Computed values

W at the Σ3 (111)[1-10] symmetric tilt grain boundary in bcc Mo (substituting for Mo, 1.45 solute atoms per nm²) was studied in r²SCAN + Landauer transport (remark: this method missed its lab check on pure metals' clean boundaries; the solute hardly binds there; the solute's site lies off the boundary plane; may not be converged), where its specific resistance added to the clean boundary's equals 0.007 fΩ m², its specific resistance equals 0.794 fΩ m², its mean electron reflection probability equals 49.0 % and its Landauer conductance per area equals 0.6171 ×10¹⁵ S/m².

Cl at the Σ9 (221)[1-10] symmetric tilt grain boundary in fcc Cu (substituting for Cu, 2.61 solute atoms per nm²) was studied in r²SCAN + Landauer transport (remark: this method missed its lab check on pure metals' clean boundaries), where its specific resistance added to the clean boundary's equals 0.377 fΩ m², its specific resistance equals 0.625 fΩ m², its mean electron reflection probability equals 41.6 % and its Landauer conductance per area equals 0.6655 ×10¹⁵ S/m².

the C interstitial solute at the 86° (8 -9 1 5)/(4 -3 -1 -15) asymmetric GB in hcp-Ru (site ranked 80 of 84 from the most stable by a learned potential, 0.97 solute atoms per nm²) was studied in r²SCAN + Landauer transport (remark: this method missed its lab check on pure metals' clean boundaries), where its specific resistance added to the clean boundary's equals 0.041 fΩ m², its specific resistance equals 0.855 fΩ m², its mean electron reflection probability (incident from the (8 -9 1 5) grain) equals 55.5 %, its mean electron reflection probability (incident from the (4 -3 -1 -15) grain) equals 61.2 % and its Landauer conductance per area equals 0.6830 ×10¹⁵ S/m².